Calculated properties

formula	space group	theory	result
Tb2GeBr2	P-3m1	r²SCAN+rVV10 shifted to the HSE06 gap	n∞ 3.48; electronic dielectric constant 12.1; refractive index at a wavelength of 589 nm 2.32; optical anisotropy Δn in the long-wavelength limit 1.108; birefringence at 589 nm 1.068; E_onset (direct absorption, α = 1/μm) 0.84 eV
Hf2PdH2	I4/mmm	r2SCAN meta-GGA	rigidity modulus 33.3 GPa; E 93.1 GPa; Poisson's ratio 0.40; calculated density 12.4 g cm⁻³; bulk modulus 151 GPa; universal anisotropy factor AU 1.6
AgVOF4	P21/c	r2SCAN meta-GGA	elastic tensor component C44 12.6 GPa; elastic tensor component C55 8.2 GPa; elastic tensor component C66 15.4 GPa; elastic tensor component C15 5.4 GPa; elastic tensor component C25 3.8 GPa; elastic tensor component C35 3.2 GPa
MgCo2B6	Immm	r2SCAN meta-GGA	Drude plasma frequency 1.61 eV; Fermi-surface rms average of vF 2.12 ×10⁵ m/s; interconnect figure of merit ρλ 46.2 ×10⁻¹⁶ Ω m²; smallest intraband plasma frequency 1.21 eV; largest intraband plasma frequency 1.94 eV; product of bulk resistivity and mean free path (ρ0λ) along the optimal axis 40.1 ×10⁻¹⁶ Ω m²
LaRh2B2N	I4/mmm	r2SCAN meta-GGA	CIELAB lightness 75; CIELAB a* -1; colour coordinate b* -1; chroma (C*ab) 1
NiSn6Bi	C2/m	r2SCAN meta-GGA	average QTAIM charge of Ni -0.59 e; average QTAIM charge of Sn 0.14 e; average QTAIM charge of Bi -0.22 e
Ba6SbI3Br2	C2/m	r²SCAN+rVV10	V/N 40.0 Å³ per atom
Hf4CuSnC2	P-6m2	r2SCAN meta-GGA	C-site Vzz 0.18 ×10²¹ V/m²; (Vxx − Vyy)/Vzz at the C site 0.00
Y2NiRh	P4/mmm	r2SCAN meta-GGA	enthalpy of formation -0.59 eV per atom
Pt2Ga2Bi	I4/mmm	r2SCAN meta-GGA	real part of the dielectric function at 633 nm -12; optical dielectric constant (imaginary part, 633 nm) 20
Tl2PrPmSe4	P2/m	r²SCAN+rVV10	effective mass of electrons 0.79 mₑ
CsTlSiSeS2	C2/m	r²SCAN+rVV10	energy separation between the two highest valence bands 0.02 eV